Calculated properties

| Compound | Symmetry | measured | Method | Result |
|---|---|---|---|---|
| Ga4Al2O9 | No. 165 | - | r²SCAN | E_f -2.47 eV per atom |
| RbAgPu2Br8 | No. 10 | - | r2SCAN+rVV10 shifted to the HSE06 gap | index of refraction at 39° to the a-axis for a wavelength of 589 nm 1.79; refractive index n along [010] at λ = 589 nm 1.87; index of refraction at 589 nm for light polarized 43° from the c-axis 1.92 |
| CdV2O(PO4)2 | No. 62 | - | r2SCAN+U | O 2p orbital occupancy per atom 5.1; occupied O 2p band center relative to the valence band maximum -4.83 eV |
| Ag3Sc3TiTe8 | No. 166 | - | r2SCAN+rVV10 | mean atoms-in-molecules (AIM) charge on Ag 0.32 e; mean atoms-in-molecules (AIM) charge on Sc 1.67 e; mean atoms-in-molecules (AIM) charge on Ti 1.57 e; mean atoms-in-molecules (AIM) charge on Te -0.94 e |
| ordered Hf0.75Zr0.25Co | No. 166 | - | r²SCAN | DOS at EF with SOC 0.38 per eV per atom; spin-orbit-corrected cohesive energy E_coh 5.67 eV per atom |
| NiCu3 | No. 47 | - | r²SCAN | hyperbolic window width 0.00 eV; avg. Im ε_inter for λ from 800 to 2500 nm 35 |
| Pd4Pt2Ag | R-3m | - | r²SCAN | elastic constant C11 293 GPa; elastic constant C12 145 GPa; elastic constant C13 138 GPa; elastic constant C33 289 GPa; elastic constant C44 44.0 GPa; elastic constant C14 22.1 GPa |
| MgZr3 | No. 139 | - | r²SCAN | Zr 4d contribution to N(EF) in states per eV per Zr atom 0.81 |
| DyPtSn | No. 189 | - | r²SCAN | average volume per atom 21.5 Å³/atom |
| Ca2Ni12Si7 | No. 174 | - | r²SCAN | nearest-neighbour Ni–Si distance 2.20 Å; nearest-neighbour Ca–Si distance 2.94 Å |
| Rb2U3TcO12 | No. 166 | - | r²SCAN | nearest-neighbour Tc–O distance 1.98 Å; nearest-neighbour U–O distance 2.00 Å; nearest-neighbour Rb–O distance 3.37 Å |
| C15H16N2O3 | No. 2 | - | r2SCAN+rVV10 | E_f -0.22 eV per atom |
| NaGeSbO5 | C2/c | - | HSE06 | calculated bandgap energy 4.14 eV |
| RuIr2Ga3 | No. 65 | - | r²SCAN | mean atoms-in-molecules (AIM) charge on Ru -0.55 e; mean atoms-in-molecules (AIM) charge on Ir -0.93 e; mean atoms-in-molecules (AIM) charge on Ga 0.80 e |
| Zr3N4 | Pnma | Zr3N4 (phase not stated): refractive index = 3.2 | r2SCAN shifted to the HSE06 gap | refractive index for 589 nm light polarised parallel to the a-axis 3.18; refractive index n along [010] at λ = 589 nm 3.30; refractive index n in the crystallographic c direction at λ = 589 nm 3.44 |
| Ba6In2NF | No. 225 | - | r2SCAN+rVV10 | net magnetic moment μ 0.17 μB/atom |